First-principles data

At the DFT-LDA level, the Zr<sub>Hf</sub> defect (site 2 of 3) in Hf<sub>3</sub>TaAl<sub>2</sub>C<sub>2</sub> (P3m1, #156) (1-in-12 replacement) (remark: doubtful: it includes the strain energy of another functional's geometry) shows a substitution energy of 0.1 eV.
According to HSE06 hybrid DFT, the Bi<sub>Ti</sub> defect in Ti<sub>2</sub>GaN MAX phase (1-in-16 replacement) has a substitution energy of 5.8 eV.
According to optB86b-vdW, the Se<sub>O</sub> defect (next to 1 Nb and 2 Sc) in monoclinic wolframite ScNbO<sub>4</sub> (1-in-16 replacement) (remark: doubtful: it includes the strain energy of another functional's geometry) has a substitution energy of 5.7 eV.
At the SevenNet-0 (machine-learned potential) level, vanadium replacing molybdenum in Nb<sub>3</sub>Mo (Fm-3m, #225) (1-in-8 replacement) shows a substitution energy of 0.7 eV.
At the HSE06 hybrid DFT level, the Se<sub>O</sub> defect (site 3 of 3) in La<sub>3</sub>SnO<sub>3</sub> (P-1, #2) (1-in-12 replacement) shows a substitution energy of 2.9 eV.
According to DFT (PBEsol), the Te<sub>S</sub> defect in stannite Cu<sub>2</sub>ZnSiS<sub>4</sub> (1-in-16 replacement) has a substitution energy of 1.4 eV.
According to HSE06 hybrid DFT, the Ag<sub>Ti</sub> defect in Ti<sub>2</sub>Pd<sub>3</sub> (C2/m, #12) (1-in-12 replacement) (remark: doubtful) has a substitution energy of 0.9 eV.
According to DFT (PBEsol), the Ge<sub>Sb</sub> defect (next to 3 Ga and 1 In) in InGa<sub>7</sub>P<sub>6</sub>Sb<sub>2</sub> (Pm, #6) (1-in-4 replacement) (remark: doubtful) has a substitution energy of 0.2 eV.
According to TM, the S<sub>O</sub> defect in GdBi<sub>2</sub>O<sub>4</sub>Cl (P4/mmm, #123) (1-in-16 replacement) (remark: doubtful: it includes the strain energy of another functional's geometry) has a substitution energy of 3.8 eV.
At the DFT-LDA level, Pb substituting for Sb (site 2 of 3) in Ge2BiSb3Te8 (Cm) (1 in 9) (remark: doubtful: it includes the strain energy of another functional's geometry) shows a substitution energy of -0.4 eV.
According to r2SCAN+SOC, the Au<sub>Ga</sub> defect in HfCuGaAl (Pmmm, #47) (1-in-8 replacement) (remark: doubtful: it includes the strain energy of another functional's geometry) has a substitution energy of 0.3 eV.
At the r2SCAN+D3(BJ)-ATM level, Cd substituting for In (6-fold site) in In3S4 (I41/amd) (1 in 12) shows a substitution energy of -0.7 eV.
At the r2SCAN+SOC level, the Al<sub>Ga</sub> defect in Zr<sub>2</sub>InGa<sub>2</sub> (P4/mbm, #127) (1-in-12 replacement) (remark: doubtful: it includes the strain energy of another functional's geometry) shows a substitution energy of 0.3 eV.
According to r2SCAN meta-GGA, the Be<sub>Cu</sub> defect in L12 AuCu<sub>3</sub> (Pm-3m, #221) (1-in-24 replacement) has a substitution energy of 0.1 eV.
According to DFT-LDA, the Tl<sub>In</sub> defect (site 2 of 3) in In<sub>3</sub>Ga<sub>2</sub>Al<sub>3</sub>P<sub>8</sub> (Cm, #8) (1-in-6 replacement) (remark: doubtful: it includes the strain energy of another functional's geometry) has a substitution energy of 0.9 eV.
At the BEEF-vdW level, the Ti<sub>Nb</sub> defect in A15 Nb<sub>3</sub>Al (1-in-24 replacement) (remark: doubtful: it includes the strain energy of another functional's geometry) shows a substitution energy of -0.1 eV.
According to r2SCAN+rVV10, the Au<sub>In</sub> defect (site 2 of 2) in epsilon-InSe (1-in-16 replacement) (remark: doubtful) has a substitution energy of 2.1 eV.
According to r2SCAN meta-GGA, the In<sub>Hf</sub> defect in a sheet of HfSHBr (1-in-9 replacement) has a substitution energy of 5.2 eV.
At the r2SCAN+SOC level, the Zn<sub>In</sub> defect in La<sub>3</sub>RhAg<sub>2</sub>In<sub>3</sub> (P31m, #157) (1-in-9 replacement) shows a substitution energy of 0.7 eV.
According to r2SCAN meta-GGA, the Zn<sub>Ga</sub> defect in LaCo<sub>3</sub>Ga<sub>2</sub> (P6/mmm, #191) (1-in-12 replacement) has a substitution energy of 0.4 eV.
At the MACE-MPA-0 (machine-learned potential) level, Ni substituting for Co in Sc3CoPd2 (P4/mmm) (1 in 4) shows a substitution energy of -0.2 eV.
At the r2SCAN+rVV10 level, Te substituting for P in In3NP2 (I-4m2) (1 in 10) shows a substitution energy of 0.6 eV.
According to r2SCAN+SOC, the Ta<sub>Sc</sub> defect (15-fold site) in Sc<sub>2</sub>Ni<sub>12</sub>P<sub>7</sub> (P-6, #174) (1-in-4 replacement) has a substitution energy of 2.3 eV.
According to TPSS, the Hf<sub>Ta</sub> defect in SrTa<sub>2</sub>O<sub>6</sub> (P4/mmm, #123) (1-in-8 replacement) (remark: doubtful: it includes the strain energy of another functional's geometry) has a substitution energy of 0.4 eV.